First-principles data

[HSE06] 4H-SiC, vanadium incorporated on the silicon sublattice complexed with sulfur incorporated on the carbon sublattice, 4H polytype, charge +1, spin 1, on the quasi-cubic site of C and the quasi-cubic site of Si, about C3v symmetry, nucleus: Si with 4 C at 1.84 to 1.90 Å, 3.16 Å from the atom with the most spin, mean of 6 alike: net spin on the atom (in its Voronoi cell) = 0.005 electrons, net s spin on the atom (in its PAW sphere) = 0.001 electrons, net p spin on the atom (in its PAW sphere) = 0.002 electrons
[r²SCAN on HSE06 geometries] m-HfO2, Y_Hf–W_Hf pair, charge 0, spin 1/2, about C1 symmetry, nucleus: Hf with 7 O at 2.04 to 2.23 Å, 3.4 Å from the atom with the most spin: net spin on the atom (in its Voronoi cell) = 0.007 electrons